orthorhombic CsDySiS4 (P212121) by DFT (r2SCAN) -> crystallographic density Dx 3.95 g/cm^3, energy relative to the most stable decomposition products -43 meV/atom; vs measured: CsDySiS4 (orthorhombic): density = 4.012 g/cm³ (X-ray density)
Hf3Te (P4/nmm) by r2SCAN+rVV10 -> crystallographic density Dx 11.56 g/cm^3, energy relative to the most stable decomposition products 57 meV/atom, cohesive energy per atom 6.03 eV atom⁻¹, density of states at the Fermi level 0.86 per eV per atom
rhombohedral antimony telluride (R-3m) by r2SCAN+rVV10 -> crystallographic density Dx 6.30 g/cm^3, energy relative to the most stable decomposition products -36 meV/atom, cohesive energy per atom 2.73 eV atom⁻¹; vs measured: density = 6.5 g/cm³ (rhombohedral), cohesive energy = 2.53 eV per atom (heats of formation)
monoclinic BaSnGeO5 (C2/c) by DFT (r2SCAN) -> crystallographic density Dx 5.88 g/cm^3, cohesive energy per atom 5.17 eV atom⁻¹